r2SCAN+D3(BJ)-ATM predicts that the neutral Al vacancy (next to 1 As and 3 Sb) in rhombohedral Al3As4In4Sb3 [R3m] (42-atom cell, from the pure elements) (remark: doubtful: it includes the strain energy of another functional's geometry) has a formation energy of 3.03 eV. PBEsol predicts that monoclinic BaCaCu8P4 [C2/m] has a density of states within about 0.4 eV of the Fermi level of 0.352 states/eV per atom and an energy of mixing from BaCu4P2 and CaCu4P2 in the Cmmm structure of 34.70 meV/atom.